r²SCAN gives Rh2PdPt (P4mm) an elastic shear modulus of 101 GPa, a modulus of elasticity in tension of 268 GPa, a Poisson ratio (ν) of 0.32, a mass density of 14.6 g/cc, a K of 250 GPa and an elastic anisotropy (universal index) of 0.22.